DFT results

Y3NiIn3Sn2 (space group P-62m)
functional: r²SCAN
density of states within about 0.2 eV of the Fermi level: 0.543 states/eV per atom

Ca$_{2}$MgAu (110) surface (space group P4/mmm, tetragonal), slab thickness = 10.2 Å
functional: SG4
remark: doubtful
density of states within about 0.2 eV of the Fermi level: 0.828 states/eV per atom

YbPt2B (space group P6222), (11-20) surface, 3.6 Å film
functional: v2-sregTM
remark: doubtful
density of states within about 0.2 eV of the Fermi level: 0.346 states/eV per atom

Sc$_{3}$Zn$_{2}$In (110) surface (space group P4/mmm, tetragonal), slab thickness = 11.7 Å
functional: PBEsol
density of states within about 0.2 eV of the Fermi level: 0.978 states/eV per atom

VPdS$_{2}$ (11$\bar{2}$0) surface (space group P$\bar{6}$m2, hexagonal), slab thickness = 6.1 Å
functional: r²SCAN+SOC
density of states within about 0.2 eV of the Fermi level: 0.587 states/eV per atom

VNi$_{2}$Ga (100) surface (space group I4/mmm, tetragonal), slab thickness = 3.9 Å
functional: LDA
density of states within about 0.2 eV of the Fermi level: 0.836 states/eV per atom

Ru$_{4}$Pt$_{3}$ (space group I4/mmm, tetragonal)
functional: r²SCAN+D3(BJ)-ATM+SOC
density of states within about 0.2 eV of the Fermi level: 0.829 states/eV per atom

Pd2AgCu3, (101) film, about 8 Å thick ({310} on the underlying cubic axes)
functional: r²SCAN
density of states within about 0.2 eV of the Fermi level: 0.308 states/eV per atom